Simulation summary

According to transition-state theory on r2SCAN+rVV10, the reaction C3H9Si* + H2 → C3H10Si + H* at a full inhibitor layer of hexamethyldisilazane (bound by SiMe3(NHSiMe3) + H* → SiC3H9* + SiC3H11N; 0.7 per nm²) on methylated amorphous SiO2 (a model of SiOCH), with 2.8 Si-CH3 and 1.4 OH per nm² (1.45 nm² cell, gas at 10 Pa) (remark: this method missed its lab check on layers' densities and losses; one patch of a glass that a learned potential made; the slab may have a lower form) has a log10 of the net rate per site in s⁻¹ at 150 °C, ignoring competing reactions of -28.2, a log10 of the net rate per site in s⁻¹ at 250 °C, ignoring competing reactions of -22.3, a log10 of the net rate per site in s⁻¹ at 350 °C, ignoring competing reactions of -18.3 and a log10 of the net rate per site in s⁻¹ at 450 °C, ignoring competing reactions of -15.4. According to HSE06 on r2SCAN geometries, an O atom (bonded to 1 In, 1 Ga and 1 Zn; 3.59 Å from the defect) at an O vacancy holding two H (charge +2; as one H on metal and a hydroxyl; the missing O was bonded to 3 In and 1 Ga; nearest metals In at 2.1 Å, In at 2.2 Å, Ga at 2.3 Å, In at 2.4 Å and Ga at 3.4 Å) in am-InGaZnO$_{4}$ (remark: such values missed their lab check; a learned potential made the glass) has a C_Q(¹⁷O) of 5.02 MHz.